Relaxed structures from a DFT study of Cu on Al's site at the Al core of the 30° Shockley partial in AlP (F-43m)

They can include metastable forms and reference structures, such as a clean host or a free molecule. Learned potentials proposed many of the starting structures, and made any amorphous part.

The defect in the dipole's cell (Al287CuP288), relaxed in r2SCAN:
576
Lattice="20.7067 -18.9869 0.9243 19.6401 18.9869 -0.847 0 0 15.4947" pbc="T T T"
P 12.066 9.087 -0.364
Al 27.742 9.868 -0.303
P 16.599 5.923 -0.197
P 23.321 5.914 -0.164
Al 18.838 6.709 -0.165
Al 25.547 6.706 -0.22
P 18.812 9.076 -0.183
P 25.519 9.072 -0.226
Al 14.315 9.888 -0.249
Al 21.047 9.863 -0.177
P 14.333 12.253 -0.23
Al 16.574 13.039 -0.156
Al 23.28 13.018 -0.176
P 21.162 2.753 -0.081
Al 23.387 3.545 -0.105
Al 16.667 3.559 -0.129
P 21.051 12.232 -0.148
P 16.64 15.407 -0.073
P 23.307 15.389 -0.105
Al 18.882 16.197 -0.051
Al 14.694 0.405 0.041
Al 21.292 0.385 0.043
P 12.532 -0.444 0.127
Al 25.967 -2.78 0.229
P 30.613 -3.456 0.34
Al 12.556 -2.818 0.272
P 28.3 -6.71 0.367
Al 10.359 -6.077 0.446
Al 30.541 -5.81 0.447
P 10.396 -3.753 0.452
P 8.102 -6.764 0.571
Al 5.879 -2.794 0.679
Cu 32.832 -2.808 0.753
P 5.929 -0.411 0.812
Al 3.769 0.426 0.916
P 39.794 -0.41 1.02
P 33.098 -0.505 1.092
Al 37.565 0.378 1.076
P 4.086 2.782 1.154
Al 6.362 3.553 1.221
P 6.42 5.924 1.323
Al 33.369 3.639 1.379
P 33.36 5.994 1.441
Al 31.186 0.628 1.467
Al 8.682 6.692 1.498
Al 10.945 9.922 1.547
P 9.252 -0.592 1.611
P 11.03 2.715 1.607
P 31.125 2.932 1.583
P 13.215 5.92 1.648
Al 28.885 6.757 1.605
P 28.873 9.114 1.62
Al 13.269 3.551 1.723
P 26.673 5.934 1.714
Al 15.462 6.713 1.726
P 15.445 9.08 1.698
Al 24.398 9.859 1.718
P 24.396 12.226 1.745
P 17.797 2.759 1.829
P 24.509 2.754 1.839
Al 20.032 3.548 1.842
Al 26.715 3.567 1.76
P 19.965 5.915 1.78
Al 22.197 6.704 1.77
P 22.169 9.072 1.756
Al 17.687 9.87 1.752
P 17.704 12.24 1.779
Al 19.939 13.028 1.799
P 19.998 15.401 1.876
Al 22.231 16.203 1.857
P 15.723 -0.398 2.031
P 22.441 -0.408 1.984
P 29.161 -0.384 1.976
Al 11.357 0.388 1.981
Al 17.946 0.395 1.987
Al 24.666 0.386 1.961
P 18.093 -16.223 2.114
Al 20.325 -15.42 2.08
P 20.333 -3.558 2.107
Al 15.853 -2.767 2.134
Al 22.57 -2.777 2.113
P 20.394 -13.045 2.16
Al 22.635 -12.254 2.17
Al 15.953 -12.227 2.213
P 15.946 -9.861 2.244
P 22.66 -9.879 2.2
Al 18.18 -9.08 2.201
Al 24.907 -9.091 2.242
P 18.155 -6.711 2.187
P 24.903 -6.715 2.218
Al 20.392 -5.928 2.171
P 13.635 -3.57 2.23
P 27.123 -3.539 2.203
Al 29.412 -2.786 2.19
Al 13.677 -5.942 2.267
Al 27.155 -5.92 2.276
Al 9.224 -2.896 2.302
P 29.412 -9.909 2.379
Al 11.47 -9.106 2.374
P 11.455 -6.745 2.407
P 31.671 -6.684 2.411
Al 6.98 -5.979 2.516
Al 33.927 -5.871 2.619
P 6.998 -3.614 2.566
P 33.953 -3.534 2.648
Al 7.239 0.397 2.622
Al 36.184 -2.817 2.798
P 2.743 -0.407 2.863
Al 0.527 0.398 2.912
P 36.406 -0.418 2.986
Al 34.204 0.436 2.976
P 7.543 2.717 3.142
P 34.404 2.799 3.304
Al 32.25 6.748 3.402
Al 9.825 3.465 3.479
Al 29.984 3.655 3.536
P 9.819 5.857 3.463
P 30.007 6.001 3.532
P 12.066 9.083 3.507
Al 12.064 6.7 3.562
P 25.524 9.084 3.645
Al 14.317 9.877 3.626
Al 27.749 9.886 3.565
P 14.334 12.246 3.638
P 14.407 2.754 3.699
P 27.819 2.783 3.711
Al 16.656 3.546 3.748
P 16.594 5.914 3.677
P 23.324 5.919 3.707
Al 18.836 6.704 3.71
Al 25.547 6.717 3.653
P 18.815 9.074 3.69
Al 21.051 9.864 3.697
P 21.065 12.237 3.724
Al 16.578 13.032 3.717
Al 23.297 13.03 3.697
P 21.163 2.755 3.788
Al 23.384 3.55 3.766
P 16.647 15.405 3.8
P 23.356 15.407 3.765
Al 18.885 16.197 3.825
P 19.091 -0.405 3.916
P 25.781 -0.41 3.927
Al 14.54 0.395 3.934
Al 21.308 0.388 3.903
Al 27.979 0.425 3.865
P 21.431 -16.213 4.012
Al 23.678 -15.415 4.023
Al 19.207 -2.773 4.035
P 12.279 -0.408 4.047
Al 16.997 -15.41 4.063
P 17.045 -13.035 4.139
P 23.751 -13.043 4.11
Al 19.281 -12.247 4.104
P 19.293 -9.873 4.136
Al 21.534 -9.088 4.133
P 21.517 -6.716 4.117
Al 17.035 -5.932 4.126
Al 23.762 -5.935 4.14
P 16.981 -3.563 4.066
P 23.706 -3.562 4.073
Al 25.954 -2.784 4.102
Al 26.002 -12.257 4.174
P 26.035 -9.881 4.192
Al 14.83 -9.09 4.193
P 14.807 -6.725 4.187
P 28.297 -6.704 4.243
P 30.567 -3.484 4.239
Al 12.492 -2.773 4.151
P 12.601 -9.885 4.28
Al 28.288 -9.09 4.291
Al 10.306 -5.917 4.327
Al 30.553 -5.882 4.321
P 10.258 -3.51 4.34
P 8.095 -6.736 4.441
Al 5.955 -2.792 4.547
Al 32.877 -2.817 4.582
P 6.224 -0.416 4.639
Al 3.954 0.393 4.762
P 33.081 -0.406 4.938
P 39.729 -0.409 4.893
Al 37.509 0.395 4.936
P 4.119 2.763 5.019
Al 6.382 3.542 5.077
P 6.429 5.917 5.185
Al 33.364 3.635 5.272
P 33.354 5.989 5.33
Al 8.686 6.689 5.365
Al 10.947 9.9 5.423
Al 31.109 0.625 5.466
P 10.985 2.685 5.508
P 31.117 2.923 5.47
P 13.203 5.9 5.525
Al 28.876 6.765 5.48
P 28.869 9.12 5.485
Al 13.246 3.525 5.607
Al 26.697 3.573 5.647
P 26.665 5.938 5.586
Al 15.456 6.698 5.6
Al 22.199 6.701 5.645
P 15.445 9.068 5.57
P 22.169 9.069 5.63
Al 17.689 9.862 5.624
Al 24.398 9.854 5.593
P 17.709 12.234 5.649
P 24.392 12.221 5.623
P 17.803 2.757 5.7
P 24.494 2.756 5.711
Al 20.036 3.546 5.716
P 19.967 5.913 5.653
Al 19.946 13.027 5.668
P 20.009 15.401 5.741
Al 22.241 16.207 5.717
P 15.741 -0.405 5.841
P 29.097 -0.406 5.85
Al 17.958 0.393 5.829
Al 24.626 0.387 5.838
P 22.412 -0.412 5.859
P 18.077 -16.217 5.989
Al 20.316 -15.417 5.955
P 20.387 -13.043 6.034
Al 22.629 -12.249 6.045
Al 20.388 -5.932 6.049
P 20.326 -3.562 5.987
Al 15.853 -2.773 5.99
Al 22.561 -2.78 5.991
Al 15.949 -12.231 6.093
P 15.942 -9.865 6.125
P 22.656 -9.876 6.073
Al 18.177 -9.084 6.078
Al 24.904 -9.093 6.119
P 18.151 -6.714 6.067
P 24.898 -6.718 6.093
Al 13.68 -5.948 6.123
P 13.636 -3.579 6.061
P 27.111 -3.551 6.078
Al 29.374 -2.786 6.128
Al 11.237 0.377 6.067
Al 11.469 -9.111 6.215
P 11.457 -6.752 6.211
Al 27.15 -5.932 6.159
P 29.412 -9.911 6.251
P 31.669 -6.699 6.3
Al 6.976 -5.99 6.402
Al 9.196 -2.892 6.404
Al 33.93 -5.927 6.49
P 6.977 -3.63 6.479
P 33.961 -3.544 6.589
Al 36.235 -2.793 6.666
P 2.763 -0.399 6.664
Al 0.539 0.4 6.736
Al 7.117 0.418 6.71
P 36.391 -0.409 6.87
Al 34.181 0.416 6.971
P 7.505 2.753 7.038
P 9.206 -0.583 7.083
P 34.39 2.785 7.191
P 9.812 5.87 7.339
Al 32.235 6.767 7.287
Al 9.801 3.484 7.367
Al 29.977 3.664 7.435
P 29.995 6.014 7.4
Al 12.062 6.698 7.438
P 12.067 9.082 7.385
Al 27.741 9.868 7.441
P 16.602 5.918 7.55
Al 25.544 6.707 7.536
P 25.518 9.072 7.522
Al 14.32 9.871 7.495
P 14.342 12.246 7.51
P 14.432 2.757 7.569
P 27.809 2.781 7.577
Al 16.67 3.555 7.619
P 23.32 5.913 7.584
Al 18.841 6.705 7.583
P 18.816 9.073 7.564
Al 21.051 9.86 7.571
P 21.055 12.23 7.599
Al 16.593 13.028 7.587
Al 23.284 13.017 7.571
P 23.311 15.388 7.642
Al 27.928 0.418 7.747
P 21.159 2.751 7.667
Al 23.383 3.544 7.651
P 16.656 15.403 7.669
Al 18.904 16.201 7.693
P 19.058 -0.402 7.798
P 25.735 -0.412 7.784
Al 14.697 0.404 7.789
Al 21.287 0.384 7.786
P 21.436 -16.214 7.875
Al 16.985 -15.417 7.943
Al 23.685 -15.418 7.883
P 16.961 -3.557 7.941
P 23.702 -3.567 7.944
Al 19.191 -2.77 7.91
P 12.534 -0.444 7.875
P 17.04 -13.042 8.016
P 23.753 -13.046 7.975
Al 19.276 -12.252 7.98
Al 26.007 -12.268 8.042
P 19.292 -9.879 8.01
Al 21.531 -9.093 8.009
P 21.515 -6.721 7.99
Al 17.024 -5.927 8.001
Al 23.758 -5.939 8.016
Al 12.557 -2.818 8.019
Al 25.945 -2.779 7.985
P 26.035 -9.889 8.065
Al 14.819 -9.082 8.07
P 14.791 -6.713 8.064
P 28.295 -6.711 8.122
P 30.559 -3.488 8.133
P 12.582 -9.855 8.156
Al 28.288 -9.098 8.169
Al 10.359 -6.078 8.193
Al 30.548 -5.888 8.213
P 10.397 -3.753 8.199
P 8.102 -6.764 8.315
Al 5.882 -2.795 8.426
Al 32.838 -2.737 8.528
P 5.93 -0.412 8.558
Al 3.77 0.426 8.66
P 39.786 -0.405 8.751
Al 37.559 0.39 8.806
P 32.98 -0.361 8.87
P 4.087 2.782 8.901
Al 6.362 3.552 8.968
P 6.42 5.923 9.071
Al 33.315 3.62 9.158
P 33.351 5.981 9.197
Al 8.682 6.688 9.247
P 31.086 2.918 9.326
Al 10.946 9.899 9.303
P 9.252 -0.593 9.359
P 11.03 2.714 9.355
P 13.215 5.917 9.397
Al 28.879 6.766 9.359
P 15.449 9.075 9.442
P 28.87 9.122 9.365
Al 13.27 3.549 9.47
Al 26.724 3.557 9.539
P 19.967 5.914 9.529
P 26.671 5.928 9.465
Al 15.464 6.707 9.472
Al 22.199 6.702 9.522
P 22.171 9.071 9.505
Al 17.691 9.866 9.498
Al 24.4 9.858 9.468
P 17.709 12.237 9.526
P 24.396 12.226 9.494
Al 19.945 13.028 9.544
P 17.799 2.758 9.579
P 24.509 2.754 9.592
Al 20.034 3.546 9.595
P 20.004 15.401 9.621
Al 22.236 16.203 9.603
P 22.419 -0.411 9.734
P 29.003 -0.432 9.652
Al 11.358 0.386 9.729
Al 17.951 0.394 9.737
Al 24.638 0.384 9.724
Al 20.322 -15.421 9.825
P 15.727 -0.398 9.779
P 18.086 -16.22 9.859
P 20.389 -13.047 9.907
Al 22.632 -12.258 9.918
P 22.655 -9.885 9.947
Al 18.176 -9.085 9.949
P 18.151 -6.716 9.934
Al 20.387 -5.932 9.92
P 20.324 -3.562 9.854
Al 15.854 -2.767 9.882
Al 22.559 -2.78 9.862
Al 31.061 0.639 9.927
Al 15.942 -12.235 9.967
P 15.942 -9.868 9.993
Al 24.901 -9.1 9.992
P 24.892 -6.727 9.966
Al 13.677 -5.941 10.015
Al 27.141 -5.938 10.04
P 13.635 -3.57 9.978
P 27.094 -3.566 9.952
Al 9.224 -2.897 10.05
Al 29.343 -2.76 10.014
P 29.41 -9.912 10.13
Al 11.469 -9.104 10.124
P 11.455 -6.743 10.155
P 31.67 -6.7 10.179
Al 6.981 -5.98 10.264
P 6.999 -3.615 10.314
Al 33.934 -5.936 10.369
P 33.976 -3.561 10.443
Al 7.238 0.396 10.369
Al 36.246 -2.795 10.544
P 2.741 -0.406 10.605
P 36.455 -0.418 10.724
Al 0.524 0.399 10.653
Al 34.237 0.363 10.818
P 7.542 2.716 10.89
P 34.393 2.758 11.049
Al 9.824 3.464 11.227
P 9.819 5.855 11.211
Al 32.241 6.752 11.156
Al 30.032 3.676 11.306
P 29.996 6.027 11.282
Al 12.064 6.696 11.312
P 12.066 9.078 11.261
Al 27.749 9.886 11.316
P 14.407 2.754 11.447
P 16.594 5.915 11.426
Al 25.552 6.713 11.406
P 18.814 9.075 11.439
P 25.526 9.082 11.395
Al 14.318 9.871 11.368
Al 21.051 9.865 11.445
P 14.339 12.236 11.386
Al 23.296 13.031 11.445
P 21.167 2.754 11.541
P 27.858 2.755 11.457
Al 16.656 3.546 11.497
Al 23.391 3.546 11.523
P 23.327 5.916 11.458
Al 18.836 6.705 11.458
P 21.064 12.239 11.473
Al 16.58 13.032 11.463
P 23.355 15.408 11.515
Al 27.977 0.366 11.632
P 16.648 15.401 11.552
Al 18.885 16.196 11.569
P 19.094 -0.404 11.671
P 25.752 -0.413 11.68
Al 14.541 0.396 11.683
Al 21.313 0.387 11.664
P 21.43 -16.213 11.755
Al 16.977 -15.425 11.812
Al 23.677 -15.416 11.769
P 16.981 -3.563 11.814
P 23.694 -3.568 11.816
Al 19.207 -2.772 11.785
P 12.28 -0.408 11.795
P 17.041 -13.046 11.887
P 23.751 -13.044 11.857
Al 19.275 -12.253 11.852
Al 26.002 -12.257 11.923
P 19.29 -9.879 11.883
P 26.036 -9.881 11.94
Al 14.83 -9.089 11.942
Al 21.529 -9.093 11.881
P 14.808 -6.723 11.935
P 21.511 -6.721 11.864
Al 17.036 -5.931 11.874
Al 23.755 -5.94 11.89
Al 12.493 -2.773 11.899
Al 25.937 -2.781 11.86
P 12.603 -9.881 12.027
Al 28.289 -9.088 12.046
P 28.301 -6.702 11.995
P 30.578 -3.461 11.996
Al 10.306 -5.915 12.076
Al 30.554 -5.861 12.093
P 10.258 -3.509 12.088
P 8.095 -6.735 12.191
Al 5.954 -2.792 12.295
Al 32.902 -2.792 12.437
P 6.22 -0.416 12.386
Al 3.949 0.393 12.509
Al 31.141 0.626 12.542
P 39.748 -0.411 12.639
Al 37.531 0.387 12.705
P 33.208 -0.437 12.785
P 4.116 2.763 12.766
Al 6.38 3.541 12.825
P 6.428 5.916 12.933
Al 33.351 3.626 13.015
P 33.364 5.987 13.07
Al 8.685 6.691 13.113
P 31.142 2.897 13.214
Al 28.88 6.77 13.23
P 28.87 9.125 13.239
Al 10.944 9.918 13.174
P 10.984 2.685 13.255
P 13.203 5.901 13.275
P 26.673 5.928 13.335
Al 15.453 6.704 13.348
P 15.441 9.074 13.32
Al 24.398 9.855 13.34
P 17.803 2.759 13.448
Al 13.245 3.526 13.354
Al 26.73 3.555 13.378
P 19.967 5.915 13.401
Al 22.199 6.702 13.392
P 22.168 9.07 13.378
Al 17.684 9.868 13.372
P 17.703 12.238 13.4
P 24.391 12.222 13.371
Al 19.939 13.029 13.416
P 24.514 2.753 13.464
Al 20.036 3.548 13.464
P 20.001 15.402 13.491
Al 22.234 16.208 13.466
P 15.742 -0.404 13.591
P 22.429 -0.409 13.623
P 29.206 -0.374 13.562
Al 17.959 0.395 13.58
Al 24.652 0.383 13.605
P 18.081 -16.22 13.731
Al 20.315 -15.418 13.7
P 20.329 -3.56 13.736
Al 15.854 -2.771 13.738
Al 22.566 -2.778 13.741
P 20.389 -13.044 13.781
Al 15.951 -12.23 13.839
Al 22.629 -12.249 13.792
P 22.656 -9.876 13.82
Al 18.18 -9.082 13.826
P 18.153 -6.712 13.815
P 24.9 -6.717 13.838
Al 20.39 -5.93 13.797
P 13.637 -3.578 13.809
P 27.114 -3.543 13.809
Al 11.235 0.376 13.813
P 15.947 -9.862 13.872
Al 24.904 -9.091 13.867
Al 13.681 -5.946 13.871
Al 27.151 -5.919 13.911
Al 29.386 -2.751 13.911
P 29.412 -9.911 14.001
Al 11.47 -9.107 13.962
P 11.458 -6.749 13.959
P 31.673 -6.69 14.051
Al 6.975 -5.99 14.151
Al 33.936 -5.887 14.237
P 6.976 -3.63 14.228
Al 9.195 -2.891 14.151
P 33.947 -3.564 14.376
Al 36.176 -2.815 14.416
P 2.764 -0.399 14.415
Al 0.539 0.397 14.492
Al 7.115 0.418 14.458
P 36.448 -0.428 14.634
Al 34.245 0.398 14.748
P 9.204 -0.583 14.829
P 7.503 2.753 14.786
P 34.418 2.785 14.922
Al 32.244 6.771 15.018
Al 9.8 3.485 15.115
Al 30.013 3.656 15.132
P 9.812 5.871 15.086
P 30.008 6.009 15.148
Al 12.06 6.706 15.185
P 14.43 2.758 15.316
P 27.842 2.783 15.326
P 19.062 -0.4 15.548
P 25.818 -0.405 15.546
Al 28.035 0.418 15.455
P 21.435 -16.215 15.623
Al 23.683 -15.418 15.631
Al 16.998 -15.413 15.689
P 23.753 -13.046 15.722
Al 19.283 -12.247 15.727
P 21.521 -6.715 15.738
Al 17.026 -5.925 15.749
P 16.964 -3.554 15.689
P 23.716 -3.558 15.692
Al 19.195 -2.768 15.659
P 17.051 -13.037 15.762
Al 26.006 -12.267 15.79
P 19.298 -9.874 15.757
P 26.035 -9.89 15.811
Al 14.822 -9.079 15.815
Al 21.536 -9.087 15.756
P 14.793 -6.711 15.811
Al 23.766 -5.932 15.762
P 12.586 -9.852 15.9
Al 28.285 -9.089 15.914
